Calculated properties

Sb4Te3S3 (space group Pmc21) by r2SCAN with independent particles and HSE06's gap, at long wavelengths => long-wave birefringence by independent particles 0.765, long-wave refractive index by independent particles 4.66
orthorhombic AlPtO$_4$ (space group Cmmm) by DFT-r2SCAN => formation energy -1.65 eV/atom
AlZr4N3 (space group P63/mmc), (20-23) surface by DFT-r2SCAN => surface energy 2.00 J/m2
cubic PbCoSi (space group F$\bar{4}$3m) by r2SCAN, from the optical spectrum => plasma energy of the free electrons 5.27 eV
trigonal ZrY$_2$N$_3$ (space group P$\bar{3}$m1) by DFT-r2SCAN => spread of the superconducting gap over the Fermi surface in r2SCAN, with any correction for spin-orbit coupling 45 %, London penetration depth without defects in r2SCAN, with any correction for spin-orbit coupling 50 nm, coherence length without defects in r2SCAN, with any correction for spin-orbit coupling 824 nm, product of λ and the phonons' mean square energy in r2SCAN, with any correction for spin-orbit coupling 772 meV², logarithmic mean energy of the phonons that couple in r2SCAN, with any correction for spin-orbit coupling 36.2 meV, thermodynamic critical field at 0 K 6 mT
CoNiSi4 (space group R-3m) by DFT-r2SCAN => calculated band gap 0.00 eV
tetragonal ordered Mg$_{0.75}$Cd$_{0.25}$Te (space group P$\bar{4}$m2), (114) facet by r2SCAN+rVV10 => surface energy 0.45 J/m2
tetragonal ordered TiGa$_{0.5}$Al$_{0.5}$ (space group P4/mmm) by DFT-r2SCAN => shear modulus 80 GPa, Young's modulus 197 GPa